Computed values

Crystal	Symmetry	Method	Remark	Compression modulus [GPa]
ordered PbSe0.5S0.5	C2/m, #12	PET-OMAD-S (machine-learned potential)	-	50
Fe2RuIrSr2Ge4	C222, #21	MACE-MPA-0 (machine-learned potential)	-	71
Al3Gd2LaTe6	P1, #1	r2SCAN	-	52
CdSbSe3	R-3, #148	MACE-MPA-0+D3(BJ) (machine-learned potential)	-	29
IrCo3Sc2	R-3m, #166	SevenNet-l3i5 (machine-learned potential)	-	156
ordered Sn0.5Ge0.3Si0.2	Cm, #8	PET-MAD-S 1.6 (machine-learned potential)	-	53
AlAgGeSe3S	P1, #1	PBEsol	-	37
Ga2AlBN4	R3m	PET-OMAD-S (machine-learned potential)	-	211
Y2SSe2	Immm	LDA	-	51
RuY	P63/mmc, #194	PBEsol	-	109
LaBiO2Br2	P4mm	PET-OMAD-S (machine-learned potential)	doubtful: it relaxed to a cell whose proportions differ from the given one's by over 8%	44
Au5La	F-43m, #216	PET-MAD-S 1.6 (machine-learned potential)	-	111
CaCu2O4	Pmna	PET-OMAD-S (machine-learned potential)	-	81
In2Al3As2Sb3	R3m	SevenNet-0 (machine-learned potential)	-	46
AgRb5O2Te	P4/mmm, #123	PBEsol	-	22
InWHf2	P4/mmm, #123	PBEsol	-	140
GaCu2Mg	P4/mmm, #123	SOGGA	-	102
Ga2Zn2MgSr	P-3m1, #164	PBEsol	-	54
RhYH6	R-3m, #166	PBEsol	-	84
Hg3ZnS3Te	Pmn21, #31	PBEsol	-	57
In3Ru6Ta2Zr	Cmmm, #65	MACE-MPA-0 (machine-learned potential)	-	188
Sb2AlP2As	P-3m1	PET-OMat-S (machine-learned potential)	-	82
TiW6	R-3m	EAM (force field)	-	261
InCu2Ba2	Immm, #71	PET-OMat-S (machine-learned potential)	doubtful: it relaxed to a cell whose proportions differ from the given one's by over 8%	27